Simulation summary

We ran r2SCAN + SOC on TiFeNi2 (space group P4/mmm, No. 123) and found that its magnetic anisotropy constant K is 0.23 MJ/m³, its magnetocrystalline anisotropy (MCA) is 0.068 meV per magnetic atom, its magnetocrystalline anisotropy field μ₀H_A is 1.3 T, its κ (magnetic hardness) is 1.18 and its BH_max limit is 42 kJ/m³.
We ran r2SCAN + SOC on Sc4Co2NiIr (space group R-3m, No. 166) and found that its magnetic anisotropy constant K is 1.60 MJ/m³ and its magnetocrystalline anisotropy (MCA) is 0.43 meV per magnetic atom.
We ran r2SCAN + SOC on Ni3Ir (space group Pmmn, No. 59) and found that its magnetic anisotropy constant K is 7.16 MJ/m³, its magnetocrystalline anisotropy (MCA) is 0.52 meV per magnetic atom, its magnetocrystalline anisotropy field μ₀H_A is 21 T, its κ (magnetic hardness) is 3.47 and its BH_max limit is 148 kJ/m³.
When MnNiP (space group Pnma, No. 62) is calculated with r2SCAN + SOC, the magnetic anisotropy constant K is 0.0083 MJ/m³ and the magnetocrystalline anisotropy (MCA) is 0.0019 meV per magnetic atom.
When Ti5Co4Ga (space group P4/mmm, No. 123) is calculated with r2SCAN + SOC, the magnetic anisotropy constant K is -0.031 MJ/m³ and the magnetocrystalline anisotropy (MCA) is -0.0067 meV per magnetic atom.
When V5CoRu6 (space group Cmmm, No. 65) is calculated with r2SCAN + SOC, the magnetic anisotropy constant K is 0.0059 MJ/m³ and the magnetocrystalline anisotropy (MCA) is 0.0010 meV per magnetic atom.
We ran r2SCAN + SOC on LaYFe2Si2 (space group P4mm, No. 99) and found that its magnetic anisotropy constant K is 0.17 MJ/m³ and its magnetocrystalline anisotropy (MCA) is 0.063 meV per magnetic atom.
When YIr2O6 (space group P-31m, No. 162) is calculated with r2SCAN + SOC, the magnetic anisotropy constant K is -8.04 MJ/m³ and the magnetocrystalline anisotropy (MCA) is -2.8 meV per magnetic atom.
When Fe5Ni6Ir (space group Immm, No. 71) is calculated with r2SCAN + SOC, the magnetic anisotropy constant K is 0.80 MJ/m³, the magnetocrystalline anisotropy (MCA) is 0.062 meV per magnetic atom and the magnetocrystalline anisotropy field μ₀H_A is 1.2 T.
We ran r2SCAN + SOC on FeNi6Pd2 (space group C2/m, No. 12) and found that its magnetic anisotropy constant K is 0.0028 MJ/m³ and its magnetocrystalline anisotropy (MCA) is 0.0003 meV per magnetic atom.
We ran r2SCAN + SOC on Ti2Fe3 (space group I4/mmm) and found that its magnetic anisotropy constant K is 0.27 MJ/m³, its magnetocrystalline anisotropy (MCA) is 0.036 meV per magnetic atom, its magnetocrystalline anisotropy field μ₀H_A is 1.0 T, its κ (magnetic hardness) is 0.86 and its BH_max limit is 90 kJ/m³.
When Cs2TcI5Cl (space group I4mm) is calculated with r2SCAN + SOC, the magnetic anisotropy constant K is 0.93 MJ/m³ and the magnetocrystalline anisotropy (MCA) is 2.1 meV per magnetic atom.
When InGeIrO6 (space group P-31c, No. 163) is calculated with r2SCAN + SOC, the magnetic anisotropy constant K is -7.45 MJ/m³ and the magnetocrystalline anisotropy (MCA) is -4.7 meV per magnetic atom.
When Zr3FeRh2 (space group P4/mmm, No. 123) is calculated with r2SCAN + SOC, the magnetic anisotropy constant K is -0.0050 MJ/m³ and the magnetocrystalline anisotropy (MCA) is -0.0033 meV per magnetic atom.
We ran r2SCAN + SOC on CuMnHfSe4 (space group Imma, No. 74) and found that its magnetic anisotropy constant K is 0.15 MJ/m³, its magnetocrystalline anisotropy (MCA) is 0.14 meV per magnetic atom, its magnetocrystalline anisotropy field μ₀H_A is 1.2 T and its κ (magnetic hardness) is 1.44.
When FeRhCu (space group I4mm) is calculated with r2SCAN + SOC, the magnetic anisotropy constant K is 0.20 MJ/m³, the magnetocrystalline anisotropy (MCA) is 0.047 meV per magnetic atom, the magnetocrystalline anisotropy field μ₀H_A is 0.40 T, the κ (magnetic hardness) is 0.41 and the BH_max limit is 263 kJ/m³.
When Ti3VRh2 (space group P4/mmm, No. 123) is calculated with r2SCAN + SOC, the magnetic anisotropy constant K is 0.0067 MJ/m³ and the magnetocrystalline anisotropy (MCA) is 0.0037 meV per magnetic atom.
When Ca2NiIr (space group R3m, No. 160) is calculated with r2SCAN + SOC, the magnetic anisotropy constant K is -1.47 MJ/m³ and the magnetocrystalline anisotropy (MCA) is -0.48 meV per magnetic atom.
We ran r2SCAN + SOC on Ag2Cr2GeS6 (space group C2/m) and found that its magnetic anisotropy constant K is 0.012 MJ/m³ and its magnetocrystalline anisotropy (MCA) is 0.0086 meV per magnetic atom.
When Ni6CuZn (space group P-6m2, No. 187) is calculated with r2SCAN + SOC, the magnetic anisotropy constant K is -0.056 MJ/m³ and the magnetocrystalline anisotropy (MCA) is -0.0051 meV per magnetic atom.
When Hf3ZrCo2 (space group Fmm2, No. 42) is calculated with r2SCAN + SOC, the magnetic anisotropy constant K is 0.28 MJ/m³ and the magnetocrystalline anisotropy (MCA) is 0.094 meV per magnetic atom.
We ran r2SCAN + SOC on ZrCo2Ga3 (space group P6/mmm, No. 191) and found that its magnetic anisotropy constant K is -0.51 MJ/m³ and its magnetocrystalline anisotropy (MCA) is -0.14 meV per magnetic atom.
When BaSrMnCu2As2O2 (space group I4mm, No. 107) is calculated with r2SCAN + SOC, the magnetic anisotropy constant K is 0.089 MJ/m³, the magnetocrystalline anisotropy (MCA) is 0.086 meV per magnetic atom, the magnetocrystalline anisotropy field μ₀H_A is 0.75 T, the κ (magnetic hardness) is 1.12 and the BH_max limit is 18 kJ/m³.
We ran r2SCAN + SOC on Ti2Fe3Sb2 (space group R3m, No. 160) and found that its magnetic anisotropy constant K is 0.047 MJ/m³ and its magnetocrystalline anisotropy (MCA) is 0.011 meV per magnetic atom.
We ran r2SCAN + SOC on Ti2Fe3Sn (space group P6_3/mmc, No. 194) and found that its magnetic anisotropy constant K is -0.058 MJ/m³ and its magnetocrystalline anisotropy (MCA) is -0.011 meV per magnetic atom.
We ran r2SCAN + SOC on V2MnAl (space group Immm, No. 71) and found that its magnetic anisotropy constant K is 0.34 MJ/m³ and its magnetocrystalline anisotropy (MCA) is 0.038 meV per magnetic atom.
We ran r2SCAN + SOC on ScCrPt6 (space group P4/mmm) and found that its magnetic anisotropy constant K is 2.59 MJ/m³ and its magnetocrystalline anisotropy (MCA) is 2.0 meV per magnetic atom.
We ran r2SCAN + SOC on Sr2MnSb2 (space group Pnma, No. 62) and found that its magnetic anisotropy constant K is 0.0037 MJ/m³ and its magnetocrystalline anisotropy (MCA) is 0.0037 meV per magnetic atom.
We ran r2SCAN + SOC on Y3BeCrS7 (space group P6_3, No. 173) and found that its magnetic anisotropy constant K is -0.033 MJ/m³ and its magnetocrystalline anisotropy (MCA) is -0.050 meV per magnetic atom.
We ran r2SCAN + SOC on MnNi3Al2 (space group P-3m1, No. 164) and found that its magnetic anisotropy constant K is -0.37 MJ/m³ and its magnetocrystalline anisotropy (MCA) is -0.054 meV per magnetic atom.
When NiAs-type FeSb is calculated with r2SCAN + SOC, the magnetic anisotropy constant K is 1.78 MJ/m³.
We ran r2SCAN + SOC on β-NiS and found that its magnetic anisotropy constant K is -0.10 MJ/m³ and its magnetocrystalline anisotropy (MCA) is -0.018 meV per magnetic atom.